Simulation summary

A surface O atom (bonded to 2 Al; 3.7 Å below the adsorbate-free surface's top heavy atom) beside reacted HF (split into F (on Al) and H (on O)) on pristine surface of amorphous Al2O3 (coverage 0.90 per nm²) was studied in r2SCAN+rVV10 (remark: one small patch, and a learned potential made the glass; other products may be lower), where its shortest bond length O-Al equals 1.69 Å and its longest bond length O-Al equals 1.70 Å.